reaction Ru(CH2CHCHCH2)(PhEt)* → Ru(CH2CHCCH2)(PhEt)* + H* on Ru(10-15) precovered with 1.2 PhEt per nm², 1.69 nm² cell, PhEt: ethylbenzene by harmonic transition-state theory on rev-vdW-DF2 (remark: this method missed its lab check on clean surfaces' barriers; may be too fast, as any rise to the separated fragments isn't counted) → log10 of the reaction probability per collision from the gas (300 °C, if the layer doesn't block it) 0.0
*N₂H₄ → *NH₂NH + *H on CO*-precovered Rh(111), 9.9 CO* nm⁻², A = 1.01 nm² by harmonic transition-state theory on r2SCAN+rVV10//rev-vdW-DF2 (remark: the same calculation in rev-vdW-DF2 missed its lab check on clean surfaces' barriers; any barrier to entering the layer is left out; the slab's lower magnetic state isn't used) → log10 of the reaction probability per collision from the gas (300 °C, if the layer doesn't block it) 0.0
decomposition of adsorbed Ir(CH₂CHCH₂)(CO)₃ to adsorbed Ir(CH₂CHCH₂)(CO)₂ and CO over the iridium (111) surface with 5.6 preadsorbed CO per square nanometer, A = 1.61 nm² by harmonic transition-state theory on r2SCAN+rVV10//rev-vdW-DF2 (remark: the same calculation in rev-vdW-DF2 missed its lab check on clean surfaces' barriers; the barrier may be far too high, as the path may not begin at the reactant's lowest pose; may be too fast, as any rise to the separated fragments isn't counted) → log10 of the reaction probability per collision from the gas (300 °C, if the layer doesn't block it) 0.0
reaction Mo(N(CH3)2)4* → Mo(N(CH3)2)3* + N(CH3)2* on Mo(110) precovered with 5.7 CH3 per nm², A = 1.75 nm² by harmonic transition-state theory on optB88-vdW//rev-vdW-DF2 (remark: the same calculation in rev-vdW-DF2 missed its lab check on clean surfaces' barriers; any barrier to entering the layer is left out; may be too fast, as any rise to the separated fragments isn't counted) → log10 of the reaction probability per collision from the gas (300 °C, if the layer doesn't block it) -7.4